Computed values

According to r²SCAN, a (10-10) slab of hexagonal Al$_{3}$ZnSc$_{3}$Si$_{2}$ in P-62m, No. 189 (17.4 Å thin film) has an electron work function of 3.3 eV.
According to HISS, the (100) surface of Al3AsSb2 in I-4m2 (6.4 Å film) has an IP of 5.6 eV.
At the GGA-PBEsol level, monoclinic BiSnCuTe$_{3}$ in P2$_{1}$/m, No. 11 shows a lattice constant a of 9.189 Å, a lattice parameter b of 4.250 Å, a lattice constant c of 9.274 Å, a ρ of 7.282 g/cm3, an average nearest-neighbor distance ⟨d$_{NN}$⟩ of 2.883 Å and a cell angle beta (conventional cell) of 102.9 degrees.
According to HSE, a neutral Ir vacancy defect (site 1 of 2) in tetragonal RhIr$_{2}$Cr in I-4m2, No. 119 (calculated in a cell of 32 atoms) (remark: doubtful) has a cell spin magnetic moment of 20.86 Bohr magnetons.
At the r²SCAN level, a neutral H interstitial in Mg3Sc4Ru in P4/mmm (32-atom cell, from the pure elements) shows a formation energy E$_{f}$ of -0.5 eV.
According to GGA-PBEsol, rhombohedral NbRbI$_{6}$ in R-3, No. 148 (remark: doubtful) has a m$_{h}$* (harmonic average over directions) of 0.473 mₑ.
According to DFT-LDA, rhombohedral BiSn$_{2}$Zn in R3m, No. 160 (remark: doubtful: it includes the strain energy of another functional's geometry) has an E$_{form}$ of 0.1 eV atom⁻¹.
At the PET-OMat-S (machine-learned potential) level, the (100) surface of Pb3SeTe2 in Pmmn (4.5 Å film) shows a surface energy per unit area of 0.2 J m-2.
According to PET-OMat-S (machine-learned potential), hexagonal Pd$_{3}$NiCo$_{12}$ in P-6m2, No. 187 has an E$_{form}$ of 0.0 eV atom⁻¹.
At the r²SCAN+SOC level, monoclinic Cd$_{2}$IrSr$_{2}$ in C2/m, No. 12 (remark: doubtful: it includes the strain energy of another functional's geometry) shows an E$_{form}$ of -0.3 eV atom⁻¹.
At the GGA-PBEsol level, a neutral Ni vacancy defect (site 2 of 2) in rhombohedral Ni$_{4}$MgO$_{8}$ in R-3m, No. 166 (vs. pure elements, 26 atoms/cell) shows a formation energy E$_{f}$ of 4.3 eV.
At the HSE level, the (001) surface of BiGaO3 in P21/c (3.8 Å film) shows a surface energy per unit area of 0.3 J m-2.
According to r²SCAN, a (11-20) slab of trigonal Zn$_{3}$MgSSe$_{3}$ in P3m1, No. 156 (9.9 Å thin film) has an IP of 6.2 eV.
According to HSE, a Fe-for-Co substitution in hexagonal Co$_{2}$Ta$_{9}$S$_{6}$ in P-62m, No. 189 (on 1 of 4 sublattice sites) has a N(E) within ~0.4 eV of E$_{F}$ of 0.375 states/eV per atom.
At the HSE level, Ba2GaAl4Si3 in P-4m2 (remark: doubtful) shows a N(E) within ~0.4 eV of E$_{F}$ of 0.269 states/eV per atom.
At the GGA-PBEsol level, a (110) slab of orthorhombic Sn$_{2}$BaTe$_{3}$ in Pmc2$_{1}$, No. 26 (8.2 Å thin film) shows a theoretical energy gap of 1.0 eV.